Simulation summary

When lithium thiogallate (No. 29) is calculated with DFT-PBEsol, the relative energy E_rel (reference: Pna21 ordering) is 88.81 meV/atom.
We ran DFT (LDA) on CsAlSiO4 (No. 30) and found that its relative energy E_rel (reference: Pna21 ordering) is 90.59 meV/atom.
We ran r2SCAN+rVV10 on zinc tin nitride (No. 29) (remark: doubtful: it includes the strain energy of another functional's geometry) and found that its relative energy E_rel (reference: Pna21 ordering) is 81.18 meV/atom.